cotunnite-type lead(II) bromide by r2SCAN+rVV10 -> vibrational free energy (50 K) 13 meV/atom, vibrational free energy (100 K) 3 meV/atom, vibrational free energy (200 K) -33 meV/atom, vibrational free energy (298 K) -81 meV/atom, vibrational free energy (600 K) -273 meV/atom, vibrational free energy (1000 K) -587 meV/atom
Bi3InMo2O12 (C2/c) by r²SCAN -> vibrational free energy (50 K) 61 meV/atom, vibrational free energy (100 K) 58 meV/atom, vibrational free energy (200 K) 45 meV/atom, vibrational free energy (298 K) 23 meV/atom, vibrational free energy (600 K) -79 meV/atom, vibrational free energy (1000 K) -270 meV/atom